Task: estimate the DD-PBE0 result for oxygen vacancy in amorphous In–Ga–Zn–O (In:Ga:Zn = 1:1:2) (model 6 (162 atoms/cell)) (remark: a learned potential made the glass; not checked against measurements).
Answer: long-range Em from the lowest-energy site in the +2 charge state 1.19 eV

Q: What does DD-PBE0 give for hydrogen interstitial in low-density a-InGaZnO₄ with a density of 5.24 g cm⁻³ (model 5 (168 atoms/cell)) (remark: a learned potential made the glass; the activation energy is too high, to judge by measurements)?
A: The long-range Em from the lowest-energy site in the +1 charge state is 1.37 eV.